Calculated properties

At the PBE level, the (110) surface of Ta5As4 in I4/m (13.8 Å film) shows a work function of 3.99 eV. At the PBEsol level, Mg6P3BrCl2 in #155 shows a hole effective mass (harmonic mean over directions) of 0.611 m0, a shear modulus (VRH average) of 16.94 GPa, a Young's modulus (Voigt–Reuss–Hill average) of 45.58 GPa, an ω_max(Γ) of the simulation cell of 316.5 1/cm, a ΔH_mix relative to Mg2PCl (P-6m2) and Mg2PBr (P-6m2) of 0.006 meV per atom and a ν_VRH of 0.346. According to PET-OMat-S (machine-learned potential), a (11-20)-oriented surface of Ca3SSe2 in #187 (8.2 Å thin film) has a surface energy of 0.67 J m-2. According to HSE06@PBE, a thin (11-20)-oriented layer of ordered Ga0.5Al0.5N (slab thickness of about 8 Å) has an EA of 3.29 eV. At the PBEsol level, a thin (110)-oriented layer of CoFe (~10 Å thick, outermost Fe replaced by Al) shows an average nearest-neighbor distance ⟨dNN⟩ of 2.374 Å, a distance between the outermost atomic planes of 8.133 Å and a separation between a replacement atom and the closest atom in the rest of the thin film of 2.437 Å. According to HSE06@PBE, a sheet of Sn3Ge5S3Se5 in Pm (1 layer) has a computed lowest direct bandgap of 1.480 eV. According to WC, the (001) surface of FeS in Pnma (8.4 Å film) (remark: doubtful) has a work function of 5.06 eV. According to revTPSS, RbAuI3 in C2/m has an electron effective mass m* of 0.32 m0. At the SCAN level, As substituting for S in TaMoSSe3 in P3m1 (1 in 4) shows a near-Fermi-level density of states (DOS, window half-width ≈ 0.4 eV) of 0.345 states/eV per atom. Experimentally, GaSe (phase not stated) has an ionisation energy of 5.4 eV. At the HSE06@PBE level, a sheet of β-GaSe in P63/mmc (2 layers) shows a valence band maximum below the vacuum level of 5.86 eV. According to r2SCAN, TaV2Co6Ni3 in #166 (remark: doubtful) has a volume of 11.3 Å^3/atom. According to HSE06, a two-dimensional (2D) nanosheet of HfPt3S3Te2Se3 (remark: doubtful) has an EA of 4.48 eV. At the PBEsol level, a neutral vacant phosphorus site (Va_P) (next to 4 Ga) in InGaAsP in #25 (calculated in a cell of 24 atoms) shows a computed ε(lowest unoccupied) − ε(highest occupied) of 0.000 eV. According to PBEsol, the (100) surface of Pt2GeSi in Pmn21 (5.4 Å film) has an average nearest-neighbor distance ⟨dNN⟩ of 2.411 Å, a slab thickness d between the centres of the outermost atoms of 3.790 Å and a shortest interatomic distance of 2.369 Å. At the r2SCAN level, a (11-20)-oriented surface of NaBiS2 (sodium bismuth disulfide) in #166 (4.0 Å thin film) shows a valence band maximum below the vacuum level of 5.07 eV. Experiment gives bulk CdSe (sphalerite, F-43m) a band gap of 1.7 eV (300 K, direct). At the PBEsol+D3(BJ) level, the (110) surface of zinc-blende CdSe in F-43m (17.2 Å film) shows a computed E_gap of 0.95 eV.